Simulation summary

PBE0@PBE gives B1 barium selenide (001) (10.0 Å thick film) an electron affinity χ of 1.65 eV. Experiment gives BaSe (cubic, Fm-3m) an electron affinity of 0.95 eV (298 K).
PET-MAD-S 1.6 (machine-learned potential) gives GeSiO4 [Pc] an average volume per atom of 15.1 A^3/atom.
DFT (PBE) gives C1 N2 Ti2 V1 (10-10) [No. 164] (5.2 Å thick film) (remark: doubtful) a workfunction of 3.77 eV.
DFT (PBEsol) predicts that Se substituting for N in Zr3CN [R3c] (1 in 6) has a unit cell dimension a of 5.727 Å, a cell length c of 16.02 Å, a mean dopant–neighbour distance over the 6 closest atoms of 2.537 Å and a relative change in volume per atom of 3.915 %.
DFT (PBE) predicts that an isolated sheet of Ge1 Mg1 O6 Ti2 (remark: doubtful) has an electron affinity χ of 4.10 eV.
r2SCAN+rVV10 gives the neutral point defect V_La (site 7 of 7) in La7 Pd1 Ru1 Te2 [No. 8] (33-atom supercell, elemental reference states) (remark: doubtful: it includes the strain energy of another functional's geometry) an energy of formation of 1.81 eV.
DFT (PBE) gives Au1 La1 (110) [No. 221] (5.3 Å thick film) (remark: doubtful: it includes the strain energy of another functional's geometry) a specific surface energy of 0.89 J m⁻².
DFT (PBEsol) gives hafnium oxysulfide (001) [No. 198] (8.4 Å thick film) an electron affinity χ of 3.00 eV.